DFT results

| crystal | space group | case | functional | remark | result |
|---|---|---|---|---|---|
| two-atom system of uncharged P and As in free space | - | pair energy minus the sum of the isolated-atom energies, lowest state found | scalar-relativistic CCSD(T) | not checked against measurements | pair interaction energy at an interatomic distance of 0.5 Å 994.7 eV; pair interaction energy at an interatomic distance of 0.6 Å 558.4 eV; pair interaction energy at an interatomic distance of 0.7 Å 318.9 eV; pair interaction energy at an interatomic distance of 0.8 Å 193.4 eV; pair interaction energy at an interatomic distance of 0.9 Å 123.5 eV; pair interaction energy at an interatomic distance of 1 Å 81.02 eV |
| cubic RuAl | Pm3̄m | stretched along [110], otherwise unconstrained | r2SCAN | run without spin, though a magnetic state lies lower at the highest stress | elastic strain energy per atom under a tensile strain of 1% 1.2 meV atom⁻¹; elastic strain energy per atom under a tensile strain of 2.5% 7.5 meV atom⁻¹; elastic strain energy per atom under a tensile strain of 5% 28.8 meV atom⁻¹; elastic strain energy per atom under a tensile strain of 7.5% 62.1 meV atom⁻¹; elastic strain energy per atom under a tensile strain of 10% 105.6 meV atom⁻¹; elastic strain energy per atom under a tensile strain of 12.5% 158.0 meV atom⁻¹ |
| amorphous SiCN:H with a hydrogen content of 39 at.% (simulation cell Si₃₆N₂₂C₂₈H₅₄) | - | reaction Si-H + HBr → Si-Br + H2 of one molecule with one Si-H bond, at one 1.5 Å bond picked for a low transition state, with the attacked Si bonded to 1 H, 1 N and 2 C, and the leaving H to 1 Si, in the product | r2SCAN+rVV10 | the glass is a bond-switching model | Bader effective charge of the Si being attacked 2.82 e; atoms-in-molecules (AIM) net charge of the molecule's bromine -0.71 e |
| BCl₃ on the siloxane-terminated α-quartz SiO₂(0001) surface | - | undissociated, 0.70 molecules/nm² | r2SCAN+rVV10 | - | shortest non-bonded adsorbate B to surface O distance 3.00 Å; maximum adsorption-induced B–Cl bond length change 0.004 Å |
| O vacancy close to the Si(001)/SiO₂ interface | - | at a depth of 0.6 Å in amorphous SiO₂ from interface 2, 2-fold coordinated by Si | HSE06 | one site in one model; one charge is only metastable; this method missed its lab check | ε(+2/0) − E_VBM, a-SiO₂ 2.93 eV; conduction band minimum of amorphous SiO₂ minus the (+2/0) charge transition level 4.54 eV; Et − Ev (+1/0), Si -1.60 eV; trap depth below the Si conduction band, +1/0 transition 2.73 eV; ε(+1/0) − E_VBM, a-SiO₂ 2.25 eV; conduction band minimum of amorphous SiO₂ minus the (+1/0) charge transition level 5.22 eV |
| interstitially O-doped (2 3̄ 5)/(1̄ 0 1̄) asymmetric GB (104°) in the MnP-type phase of NiSi | - | stability rank 1 (of 156 sites, from the most stable down) by ML interatomic potential, 0.79 solute atoms per nm² of area | r2SCAN + Landauer transport | this method missed its lab check on pure metals' clean boundaries; may depend on the cell's size; may not be converged | excess specific resistance relative to the clean boundary 0.010 fΩ m²; RA 1.95 fΩ m²; mean reflection coefficient for electrons arriving from the (2 3̄ 5) grain 52.1 %; mean reflection coefficient for electrons arriving from the (1̄ 0 1̄) grain 55.7 %; specific Landauer conductance (per unit area) 0.2766 ×10¹⁵ S/m² |
| InGaZnO4 | P2/m | Si on Ga's site next to Zn on Ga's site, Ga and Zn ordered in rows, charge +1, spin 1/2, about C1 symmetry, nucleus: Ga with 5 O at 1.85 to 2.14 Å, 1.94 Å from the atom with the most spin | DD-PBE0 on HSE06 geometries | the isotropic part lacks core polarization | Fermi contact term for ⁶⁹Ga -70.5 MHz; ⁶⁹Ga anisotropic hyperfine parameter b (A∥ = a + 2b) -1.00 MHz |
| wurtzite-structure AlN with 6.25% cation-site occupancy by silicon and 2.08% charge-compensating metal-site vacancies | - | (0001) film, +1% biaxial strain, one Al₄₄Si₃N₄₈ SQS | r2SCAN+rVV10 | - | mean atomic charge of Al from Bader analysis 2.50 e; mean atomic charge of Si from Bader analysis 3.15 e; mean atomic charge of N from Bader analysis -2.49 e |